Calculations on an ordered monolayer of the thiol C6H6S (R-SH → RS* + H*, R = phenyl, H* on a surface anion) on clean rutile TiO2 (110) surface (surface density 5.23 molecules per nm², 2 in each cell) with rev-vdW-DF2 (remark: this kind of calculation missed its lab check; sensitive to the slab's thickness; such changes were mostly too negative; not every molecule is bonded to the surface; protons moved, so the layer isn't quite the equation's product) yield a change in work function on coating (the step in the vacuum level, with no band bending) of -0.62 eV.

Calculations on the band of the Mo-O stretch of OH bonded to Mo (one mode per cell) at the reacting site after the step O-MoO2Cl* + H2O → O-MoO2(OH)* + HCl (earlier: MoO2Cl2 binds at O-H and loses Cl as HCl) on hydroxylated m-HfO2(-111) (2.3 terminal OH and 2.3 μ-OH per nm²) (simulation cell of 1.3 nm²) with r2SCAN+rVV10 (remark: the product may have lower forms) yield a mean length of the stretching bonds of 1.873 Å and a Cartesian force constant between the bond's two atoms (along the bond) of 23.2 eV/Å².